| Compound | Case | Theory | Result |
|---|---|---|---|
| TMS-capped α-cristobalite SiO2(101) (2.4 OTMS/nm², 2.4 OH/nm²) | etch step (*O)Si(CH3)3 + HF(g) + MeOH(g) → (*O)SiF(CH3)2 + CH3OH(g) + CH4(g) (HF replacing CH3, with MeOH as the proton's relay), 1.63 nm^2 surface supercell | r2SCAN+rVV10 | silicon-fluorine distance in the transition-state geometry, for the bond that forms 1.81 Å; oxygen-hydrogen distance in the transition-state geometry, for the bond that forms 1.00 Å; carbon-hydrogen distance in the transition-state geometry, for the bond that forms 1.41 Å; interatomic F-H distance in the activated complex (bond cleaved by the reaction) 1.62 Å; interatomic O-H distance in the activated complex (bond cleaved by the reaction) 1.21 Å; interatomic Si-C distance in the activated complex (bond cleaved by the reaction) 2.03 Å |
| Si(100)-(2×1), with one F on each dimer atom | etch step (*Ge)(*Si)(*SiF)SiF + HF(g) → (*Si)(*SiF)SiF2 + *GeH (HF breaking the Si-Ge back bond; Ge in place of one of the site's Si neighbours), 1.18 nm² cell | r2SCAN+rVV10 | Si-F distance at the transition state (a bond that the reaction forms) 1.89 Å; Ge-H distance at the transition state (a bond that the reaction forms) 1.99 Å; fluorine–hydrogen separation in the transition state for the bond that breaks 1.04 Å; silicon–germanium separation in the transition state for the bond that breaks 2.83 Å; lower bound on the imaginary frequency of the transition state 340 1/cm |